RhLi7 in Fm-3m / PBEsol+DMFT / long-time d-shell moment in the paramagnet (maximum over sites): 0.038 μ_B / instantaneous d-shell moment (maximum over sites): 0.983 μ_B / quasiparticle mass renormalization: 1.040
Ca2CrI6 in P-31m, under 1 GPa / PBEsol+DMFT / long-time d-shell moment in the paramagnet (maximum over sites): 4.013 μ_B / instantaneous d-shell moment (maximum over sites): 4.067 μ_B
WCo4Al3 in I4/mmm / PBEsol+DMFT / long-time d-shell moment in the paramagnet (maximum over sites): 0.386 μ_B / instantaneous d-shell moment (maximum over sites): 1.405 μ_B / quasiparticle mass renormalization: 1.688
W3TiS8 in P-6m2 / PBEsol+DMFT / long-time d-shell moment in the paramagnet (maximum over sites): 0.084 μ_B / instantaneous d-shell moment (maximum over sites): 1.480 μ_B / quasiparticle mass renormalization: 1.065
Y2PdAg in Fm-3m / PBEsol+DMFT / long-time d-shell moment in the paramagnet (maximum over sites): 0.013 μ_B / instantaneous d-shell moment (maximum over sites): 0.742 μ_B / quasiparticle mass renormalization: 1.004
BaNbB4 in P6/mmm / PBEsol+DMFT / long-time d-shell moment in the paramagnet (maximum over sites): 0.088 μ_B / instantaneous d-shell moment (maximum over sites): 1.666 μ_B / quasiparticle mass renormalization: 1.026
HfTiSi in P4/nmm / PBEsol+DMFT / long-time d-shell moment in the paramagnet (maximum over sites): 0.260 μ_B / instantaneous d-shell moment (maximum over sites): 1.653 μ_B / quasiparticle mass renormalization: 1.220
Ni3RhPt4 in I4/mmm / PBEsol+DMFT / long-time d-shell moment in the paramagnet (maximum over sites): 0.413 μ_B / instantaneous d-shell moment (maximum over sites): 1.269 μ_B / quasiparticle mass renormalization: 1.666
MnCo3Te2Se2 in Cmm2 / PBEsol+DMFT / long-time d-shell moment in the paramagnet (maximum over sites): 2.428 μ_B / instantaneous d-shell moment (maximum over sites): 3.063 μ_B
MgMnCo2 in R-3m / PBEsol+DMFT / long-time d-shell moment in the paramagnet (maximum over sites): 3.065 μ_B / instantaneous d-shell moment (maximum over sites): 3.326 μ_B
CoV in Pm-3m, uniaxially strained by +1% along [110] / PBEsol+DMFT / long-time d-shell moment in the paramagnet (maximum over sites): 0.742 μ_B / instantaneous d-shell moment (maximum over sites): 1.960 μ_B / quasiparticle mass renormalization: 2.056
TaTiW2 in P4/mmm / PBEsol+DMFT / long-time d-shell moment in the paramagnet (maximum over sites): 0.136 μ_B / instantaneous d-shell moment (maximum over sites): 1.591 μ_B / quasiparticle mass renormalization: 1.043
vanadium dioxide(R) / PBEsol+DMFT / long-time d-shell moment in the paramagnet (maximum over sites): 0.663 μ_B / instantaneous d-shell moment (maximum over sites): 1.573 μ_B / quasiparticle mass renormalization: 2.059
CrTa2Se4 in C2/m / PBEsol+DMFT / long-time d-shell moment in the paramagnet (maximum over sites): 3.768 μ_B / instantaneous d-shell moment (maximum over sites): 3.940 μ_B
V2N in P42/mnm / PBEsol+DMFT / long-time d-shell moment in the paramagnet (maximum over sites): 0.240 μ_B / instantaneous d-shell moment (maximum over sites): 1.829 μ_B / quasiparticle mass renormalization: 1.348
Ru2V2CN3 in Cmmm / PBEsol+DMFT / long-time d-shell moment in the paramagnet (maximum over sites): 0.174 μ_B / instantaneous d-shell moment (maximum over sites): 1.653 μ_B / quasiparticle mass renormalization: 1.238